{"compound": "PbZrO3", "space_group": "Pbam", "system": "Se on O's site, on the 4f site with 2 Zr neighbours at a mean 2.05 Å", "method": "r²SCAN with HSE06 band edges", "remark": "an unsure finite-size correction; a lower state may be missing; the host's gap is unsure", "transition level above valence band (+6/0) [eV]": 1.11, "transition level below conduction band (+6/0) [eV]": 2.75}
{"compound": "polar orthorhombic (Pca21) Hf0.75Zr0.25O2 with Y on 12.5% of the cation sites and compensating vacancies on 3.12% of the O sites", "system": "stress-free, one quasi-random Hf21Zr7Y4O62 cell, lowest unconstrained path found for polarization reversal in 32 formula units", "method": "r²SCAN+rVV10", "volume per cation site (at the transition state) [Å³]": 33.95, "calculated band gap (at the transition state) [eV]": 4.37}
{"compound": "clean Ru(0001) surface", "system": "O atom (bonded to H and P; one of 2 alike) of intact adsorbed BuPO3H2, adsorption density 0.63 nm⁻²", "method": "RPBE ΔSCF on r²SCAN+rVV10 geometries", "remark": "its lab check passed, but had no case like this", "core-level O 1s binding energy (from the Fermi level, calibrated to one measured line) [eV]": 532.87}
{"compound": "β-Ga2O3", "space_group": "C2/m", "system": "Fe on Ga's site next to Zn on Ga's site, charge +1, spin 3/2, on the Ga site with 4 O at a mean 1.84 Å and the Ga site with 6 O at a mean 2.00 Å, about C1 symmetry, nucleus: Ga with 6 O at 1.91 to 2.16 Å, 3.09 Å from the atom with the most spin", "method": "HSE06", "remark": "the ground state is unsure; the isotropic part lacks core polarization", "principal ⁶⁹Ga hyperfine value (smallest in size) [MHz]": 7.08, "principal ⁶⁹Ga hyperfine value (middle in size) [MHz]": 7.43, "principal ⁶⁹Ga hyperfine value (largest in size) [MHz]": 12.0}
{"compound": "amorphous Si₃N₄ with NH₂ and NH surface densities of 4.3 and 4.3 nm⁻²", "system": "etch step (*N)SiF3 + HF(g) → *NH + SiF4(g) (HF breaking the last Si-N back bond; once the site has reacted with 2 HF), four-coordinate Si site, Si-F = 1.57/1.58/1.59 Å and Si-N = 1.68 Å in the initial state, 1.68 Å bond dissociates, 1.16 nm² periodic cell", "method": "r²SCAN+rVV10", "remark": "one patch of a glass that a learned potential made; one site of one small amorphous model; the reference surface relaxed to a lower form; the surface is metastable, as it has a lower form", "zero-point correction to the activation barrier (from the adsorbed state) [eV]": 0.00, "zero-point correction to the transition-state energy (relative to the separated reactants) [eV]": 0.06, "zero-point correction to the adsorption energy before reaction [eV]": 0.06}
{"compound": "bare Pt(111)", "system": "ordered monolayer of the amine C8H19N (R-NH2 → RNH2*, R = octyl), 3.75 molecules per nm², 1 per cell", "method": "r²SCAN+rVV10 on rev-vdW-DF2 geometries", "remark": "this kind of calculation missed its lab check; such changes were mostly too negative", "change in work function on coating [eV]": -3.21}
{"compound": "Si2CN4", "space_group": "Aea2", "system": "Ru on Si's site", "method": "r²SCAN with HSE06 band edges", "remark": "less sure for a partly filled d or f shell; a charge may not be stable; the carriers may be the host's own; the host's gap may be too narrow", "transition level above valence band (+2/+1) [eV]": 0.18, "transition level below conduction band (+2/+1) [eV]": 5.59}
{"compound": "hydroxylated α-Al₂O₃(0001) (15.3 bridging OH/nm²)", "system": "band of the C-H stretch of CH bonded to two C and Ru (5 modes per cell) at the reacting site after the step O-H* + RuCp2 → O-Ru(C5H5)* + CpH, 1.4 nm² per periodic cell", "method": "r²SCAN+rVV10", "remark": "not checked against measurements; the product may have lower forms", "infrared intensity (per cell, field normal to the surface) [km/mol]": 4.7}
{"compound": "rhombohedral LaAlO₃", "system": "nitrogen-on-oxygen substitution (NO), total magnetic moment 2 μB for q = +1 and 1 μB for q = 0", "method": "DD-r²SCAN", "remark": "one charge is never the lowest (negative U); the spin is unsure; such values missed their lab check", "emission width at 0 K (hole capture at charge 0) [eV]": 0.50}
{"compound": "amorphous In-Zn oxide (In:Zn = 2:1)", "system": "In atom (with a share of the trapped electrons; neighbours O at 2.15, 2.23, 2.25 and 2.37 Å; nearest metal In at 3.02 Å; 3.83 Å from the defect) at interstitial H (charge -1; as a hydroxyl; nearest metals In at 2.6 Å, In at 2.8 Å, In at 2.8 Å, In at 2.8 Å and In at 3.2 Å)", "method": "r²SCAN", "remark": "such values missed their lab check, which had only other elements; a learned potential made the glass; it may ionize in a larger cell; metals trap two of the electrons, and in HSE06 such forms are almost never as stable as charge +1; includes a lasting rearrangement of the glass", "quadrupole coupling C_Q of ¹¹⁵In [MHz]": -164, "field-gradient asymmetry η": 0.65}
{"compound": "Sb2Te3", "system": "recoiling Sb atom, tetradymite structure, bonded to 6 Te, 140-atom cell at 0 K, at r2SCAN+rVV10's lattice, kicked about 3° off the line of one of its bonds, away from that neighbour, 3° from pointing at a bonded neighbour, 127° from the c axis, on a line that passes 0.2 Å from the Te atom 3.2 Å ahead, one trajectory after a recoil of 22.6 eV", "method": "r²SCAN molecular dynamics", "distance of the struck atom from its site (at 6.76 fs) [Å]": 0.40, "distance of the struck atom from its site (at 10.56 fs) [Å]": 0.63, "distance of the struck atom from its site (at 16.42 fs) [Å]": 0.96, "distance of the struck atom from its site (at 22.98 fs) [Å]": 1.29, "distance of the struck atom from its site (at 35.27 fs) [Å]": 1.58, "distance of the struck atom from its site (at 51.51 fs) [Å]": 1.56}
{"compound": "rutile TiO2", "space_group": "P42/mnm", "system": "Ga on Ti's site next to interstitial H, charge -1, spin 1/2, about C1 symmetry", "method": "DD-PBE0 on HSE06 geometries", "net spin on all the Ga atoms [electrons]": 0.00, "net spin on all the H atoms [electrons]": 0.00, "net spin on all the O atoms [electrons]": 0.04, "net spin on all the Ti atoms [electrons]": 0.96}
{"compound": "wurtzite AlN", "space_group": "P6₃mc, #186", "system": "calcium-hydrogen pair (Ca(Al)–Hᵢ), charge +1, spin 1/2, about C1 symmetry, nucleus: Ca with 5 N at 2.17 to 2.86 Å, part of the defect, 2.24 Å from the atom with the most spin", "method": "HSE06", "remark": "the isotropic part lacks core polarization", "principal ⁴³Ca hyperfine value (smallest in size) [MHz]": -16.9, "principal ⁴³Ca hyperfine value (middle in size) [MHz]": -17.0, "principal ⁴³Ca hyperfine value (largest in size) [MHz]": -37.5}
{"compound": "a single Fe adatom on bare α-quartz SiO2(0001), closed by siloxane bridges", "method": "PBEsol", "remark": "the same calculation in r2SCAN+rVV10 missed its lab check on metal adatoms", "adsorption energy from the free atom (negative if bound) [eV]": -0.161}
{"compound": "cubic BAs", "space_group": "F-43m", "system": "interstitial He, in the lowest form on its migration path", "method": "HSE06", "remark": "not checked against measurements", "isotropic principal value of the elastic dipole (positive if it expands the crystal) (charge 0) [eV]": 4.2}
{"compound": "Sn on Ga's site with added F near the interface of amorphous HfO2 on amorphous InGaZnO4", "system": "2.9 Å into the amorphous InGaZnO4 from interface 1", "method": "HSE06", "remark": "one site in one model; its depth differs with its charge", "net spin moment (charge state 0) [μB]": 0.00}